Computed values

optB88-vdW//rev-vdW-DF2 predicts that the reaction Ru(PhEt)(chd)* → Ru(chd)* + PhEt* on Ru(0001) precovered with 0.6 PhEt per nm² (1.59 nm² cell, PhEt: ethylbenzene, chd: 1,3-cyclohexadiene) (remark: the same calculation in rev-vdW-DF2 missed its lab check on clean surfaces' barriers; the clean surface's value is doubtful; DFT didn't follow the whole path) has a transition-state energy relative to that on the clean surface, both referenced to the gas phase of -0.15 eV.
RPBE//rev-vdW-DF2 predicts that *BH$_3$ → *BH$_2$ + *H on Mo(110) predosed with fluorine to 10.7 atoms nm⁻² (in-plane cell area 1.12 nm²) (remark: the layer has a lower arrangement that the search missed; the layer rearranges into a higher form than its reference, and a lower one may exist) has a transition-state energy relative to that on the clean surface, both referenced to the gas phase of 0.18 eV.